DFT results

AlMg₂NaS₄ (I4̄2m), neutral antisite Mg on the Al sublattice, relative to the pure elements, supercell of 64 atoms by PET-OMat-S (machine-learned potential) → defect formation energy 0.64 eV